Q: What does DFT (r2SCAN) give for Sc10C3Sb4 (I4/mmm)?
A: The unscreened Drude plasma energy is 2.99 eV, the lowest of the three principal unscreened plasma energies is 1.86 eV, the ħω of the lowest plasmon is 15.91 eV, the fraction of incident sunlight absorbed by an opaque specimen is 55 %, the luminous transmittance of a 10 nm thick film is 48 % and the hyperbolic bandwidth is 0.00 eV.

Task: estimate the r2SCAN+rVV10 result for C16H16N2O2S (P-1).
Answer: E_form -0.14 eV/atom

Task: estimate the DFT (r2SCAN) result for CeAg2Ge2 (I4/mmm).
Answer: Ce 5d PDOS per atom integrated over occupied states 2.1, occupied Ce 5d band center relative to the Fermi level -2.62 eV, Ce 4f PDOS per atom integrated over occupied states 1.2, occupied Ce 4f band center relative to the Fermi level -0.68 eV, Ag 4d PDOS per atom integrated over occupied states 9.8 and occupied Ag 4d band center relative to the Fermi level -5.40 eV

Q: What does r2SCAN+rVV10 give for LiBaAs (P-6m2)?
A: The formation energy relative to the convex hull is 44 meV atom⁻¹, the atomization energy per atom is 3.45 eV/atom and the theoretical density is 4.53 g/cm³.

Task: estimate the DFT (r2SCAN) result for LaScNi2Ge2 (P-3m1).
Answer: mean Bader basin volume V_Bader of La 22.8 Å³, mean Bader basin volume V_Bader of Sc 10.2 Å³, mean Bader basin volume V_Bader of Ni 16.4 Å³ and mean Bader basin volume V_Bader of Ge 21.4 Å³

Task: estimate the r2SCAN+rVV10 result for Ca2GeS4 (Fddd).
Answer: Ge–S nearest-neighbor distance 2.21 Å and Ca–S nearest-neighbor distance 2.80 Å

Q: What does DFT (r2SCAN) give for NiPd4AlAs (P4/mmm)?
A: The bulk resistivity times mean free path along the axis where the product is largest is 35.0 ×10⁻¹⁶ Ω m².

Q: What does r2SCAN+rVV10 give for Li3Ba6I14 (P3)?
A: The DOS at EF is 0.22 per eV per atom.

Task: estimate the DFT (r2SCAN) result for Ba2CaMg16 (R3m).
Answer: elastic constant C11 58.8 GPa, elastic constant C12 17.8 GPa, elastic constant C13 15.9 GPa, elastic constant C33 61.5 GPa, elastic constant C44 17.6 GPa and elastic constant C14 -2.3 GPa

Q: What does r2SCAN+rVV10 give for C36H26S4 (P-1)?
A: The energy separation between the two highest valence bands is 0.30 eV.

Q: What does DFT (r2SCAN) give for Ca2P6O17 (P2_1)?
A: The electron band mass is 0.58 m_0.

Q: What does DFT (r2SCAN) give for Sc4ZrCu (P4/mmm)?
A: The Sc 3d PDOS at EF (states/eV/Sc atom) is 1.22, the Zr 4d PDOS at EF (states/eV/Zr atom) is 1.10 and the Cu 3d PDOS at EF (states/eV/Cu atom) is 0.14.

Task: estimate the DFT (r2SCAN) result for Hf2InN (P6_3/mmc).
Answer: mean Bader basin volume V_Bader of Hf 14.7 Å³, mean Bader basin volume V_Bader of In 25.6 Å³ and mean Bader basin volume V_Bader of N 12.0 Å³

Task: estimate the DFT (r2SCAN) result for MnAu8Zn2 (C2/m).
Answer: bulk resistivity times mean free path along the axis where the product is largest 14.7 ×10⁻¹⁶ Ω m² and spin polarisation of the current 32 %

Task: estimate the r2SCAN+U+rVV10 result for CsMnFeCl6 (P312).
Answer: in-plane (ab) hole effective mass 7.6 m_0 and hole eff. mass (c direction) 19 m_0

Q: What does r2SCAN+rVV10 give for Rb4LiCe3Se8 (R-3m)?
A: The magnetic moment per atom is 0.06 μ_B/atom.

Q: What does DFT (r2SCAN) give for VCr4Al (F-43m)?
A: The absorptive part of the interband relative permittivity at 0.5 eV is 25, the absorptive part of the interband relative permittivity at 0.75 eV is 48, the absorptive part of the interband relative permittivity at 1 eV is 53, the absorptive part of the interband relative permittivity at 1.25 eV is 57, the absorptive part of the interband relative permittivity at 1.5 eV is 65 and the absorptive part of the interband relative permittivity at 2 eV is 41.

Task: estimate the DFT (r2SCAN) result for Hf5Sn3S (P6_3/mcm).
Answer: volume per atom 20.3 Å³/atom

Task: estimate the DFT (r2SCAN) result for SrFeAgP (P4/nmm).
Answer: elastic constant C11 115 GPa, elastic constant C12 41.5 GPa, elastic constant C13 32.7 GPa, elastic constant C33 83.1 GPa, elastic constant C44 12.6 GPa and elastic constant C66 57.3 GPa

Task: estimate the DFT (r2SCAN) result for Hf2CoIr (P4/mmm).
Answer: magnitude of the Co quadrupole coupling constant 15.5 MHz and max. NQR freq. (Co) 3.32 MHz

Q: What does DFT (r2SCAN) give for Zr2CN (P4/mmm)?
A: The spectral reflectance R(λ) at 450 nm is 25 %, the spectral reflectance R(λ) at 550 nm is 21 %, the spectral reflectance R(λ) at 633 nm is 42 % and the spectral reflectance R(λ) at 650 nm is 47 %.

Task: estimate the DFT (r2SCAN) result for Pd3CuSb8 (R-3).
Answer: Fermi-level DOS including spin-orbit effects 0.35 per eV per atom

Q: What does r2SCAN+U give for NiAs2O4 (P4_2/mbc)?
A: The shear modulus μ is 30.7 GPa, the modulus of elasticity is 80.6 GPa, the Poisson ratio is 0.31, the theoretical density is 4.70 g/cm³, the B is 71.7 GPa and the elastic anisotropy (universal index) is 3.5.

Q: What does DFT (r2SCAN) give for LiScI4 (C2/m)?
A: The bandgap (r2SCAN, SOC not included) is 1.82 eV.